First-principles data

HfRuCuSi2 (space group I-4m2), ε_biax = +0.75% in the (001) plane | PBEsol | volume 14 Å³ per atom
ScGaZnO4 (space group R3m) | rVV10 | volume 12 Å³ per atom